Calculated properties

| crystal | space group | system | functional | result |
|---|---|---|---|---|
| Ag2CdSiTeSe3 | Cm | Sb on Te's site | the study of a defect (r2SCAN+rVV10, against HSE06's band edges) | defect's formation energy in mid-gap, under the growth that favours it 0.92 eV |
| Ga4Au6Na | P-6m2 | - | r2SCAN | calculated band gap 0.00 eV |